Computed values

aluminum-doped silicon (1×10¹⁴ cm⁻³) at a strain of −0.3% | VASP (PBEsol) | binding energy 42.8 meV | root mean square (RMS) radius 2.62 nm | T_freeze-out 60.4 K
gallium-doped silicon (4×10¹⁴ cm⁻³) at a strain of +0.32% | effective-mass theory with HSE06 parameters and dopant level | binding energy 46.2 meV